ScIr3B2(11-21) (space group P6/mmm, No. 191), half a plane of Ir termination above ScIr2B2 / DFT (r2SCAN) / surface formation energy: 1.97 J/m2
LaAu2(SO4)4(10-1) (space group C2/m, No. 12), 2 O termination above 2 O, 2 O and 2 S / DFT (r2SCAN) / surface formation energy: 0.29 J/m2
Ba3SiS5 (space group Pnma), (011) surface, ending in S over Ba / r2SCAN+rVV10 / surface formation energy: 0.56 J/m2
Cs2GeSe3 (space group C2/m), (11-1) surface, ending in Cs over Se / r2SCAN+rVV10 / surface formation energy: 0.20 J/m2
Mo2RuB2(110) (space group Pnnm, No. 58), Ru termination above Mo / DFT (r2SCAN) / surface formation energy: 3.04 J/m2
ScSnO2 (space group R-3m), (01-12) surface, ending in O over ScSn / DFT (r2SCAN) / surface formation energy: 0.81 J/m2
BaHg(111) (space group Pm-3m, No. 221), half a plane of Hg termination above Ba / DFT (r2SCAN) / surface formation energy: 0.51 J/m2
La2Ni4SnSb3 (space group P-4m2), (112) surface, ending in NiSb over La2Ni2SnSb / DFT (r2SCAN) / surface formation energy: 0.95 J/m2
Zr10Si7(10-11) (space group P-31m, No. 162), Zr termination above Si / DFT (r2SCAN) / surface formation energy: 1.91 J/m2
C6H4Cl2CuN2S (space group P21/m), (100) surface, ending in 2 Cl over C4N2H2S / r2SCAN+rVV10 / surface formation energy: 0.21 J/m2
ordered Sc2Te2.5Se0.5(001) (space group C2/m, No. 12), half a plane of Te termination above Te and Sc / r2SCAN+rVV10 / surface formation energy: 0.45 J/m2
Sc4Pd2CuGa(0001) (space group R-3m, No. 166), half a plane of Cu termination above Sc / DFT (r2SCAN) / surface formation energy: 1.47 J/m2
ordered Hg0.25Zn0.75Te(010) (space group Pmn21, No. 31), HgZnTe termination above Te / r2SCAN+rVV10 / surface formation energy: 0.33 J/m2
Ca11InSb9 (space group Iba2), (100) surface, ending in 2 Ca over Sb / r2SCAN+rVV10 / surface formation energy: 0.80 J/m2
Y2ScCrS6 (space group P21/c), (111) surface, ending in S over 3 S / DFT (r2SCAN) / surface formation energy: 0.84 J/m2
AgMnS2(10-1) (space group C2/m, No. 12), S termination above AgMn / DFT (r2SCAN) / surface formation energy: 0.30 J/m2